DFT results

Al(CH3)2Cl adsorbed on Al-terminated Al3Ti(110) was studied in RPBE//rev-vdW-DF2 (remark: the same calculation in rev-vdW-DF2 missed its lab check; an adsorbate has partly split; some starts fell apart, so it may be short-lived), where its adsorption energy ΔE_ads (exothermic negative) equals -0.18 eV and its E_f (vs. Al(s), CH₄(g), HCl(g), H₂(g)) equals 0.07 eV.
Within scalar-relativistic r2SCAN, a pair of neutral Mg and V atoms in vacuum (lowest electronic state found, spin-unrestricted) is found to have an expectation value of S² at a separation of 0.15 Å of 3.75, an expectation value of S² at a separation of 0.2 Å of 3.75, an expectation value of S² at a separation of 0.25 Å of 3.75, an expectation value of S² at a separation of 0.3 Å of 3.75, an expectation value of S² at a separation of 0.35 Å of 0.76 and an expectation value of S² at a separation of 0.4 Å of 0.76.
a vacuum-separated Hf₀.₅Zr₀.₅O₂ (110) slab containing 8 cation planes and constructed from the tetragonal structure (space group P42/nmc) (indexed on a 3.6 × 3.6 × 5.2 Å cell, Hf and Zr in alternate planes, with 2 H2O taken up on each face per 26 Å² cell) was studied in r2SCAN+rVV10 (remark: not checked against measurements; it may have no barrier to the lower form; only metastable), where its average metal–oxygen bond distance for surface O bonded to 4 cations equals 2.23 Å, its average Bader charge of 4-fold coordinated surface O equals -1.33 e, its mean metal–ligand bond length of surface OH species attached to 2 metal centres equals 2.22 Å and its ⟨q_Bader⟩ of μ_2-OH at the surface equals -0.68 e.
Feᵢ in ordered Ga₀.₁₂₅Al₀.₈₇₅N [Cm, #8] (an ordered alloy, with the pure elements as reservoirs) was studied in HSE06 (remark: a lower state may be missing; a hybrid suits this metal reservoir poorly; not checked against measurements), where its midgap formation energy equals 5.13 eV, its favored charge state for the Fermi level at the gap center equals 1 e, its E_f(q = +3, E_F = E_VBM) equals 0.32 eV, its E_f(q = +2, E_F = E_VBM) equals 0.56 eV, its E_f(q = +1, E_F = E_VBM) equals 2.51 eV and its E_f(q = 0, E_F = E_VBM) equals 6.50 eV.